First-principles data

SevenNet-0 (machine-learned potential) run on NbO4Ti (I-4m2), uniaxial strain ε = -2% along [001] finished: energy relative to the unstrained cell = 1.335 meV/atom, uniaxial stress, positive in tension = -1.676 GPa